Calculated properties

At the PBEsol level, ScGaAl<sub>2</sub>N<sub>4</sub> (space group Cm) shows an energy relative to the Pm ordering with 46% unlike pairs of -1.176 meV/atom.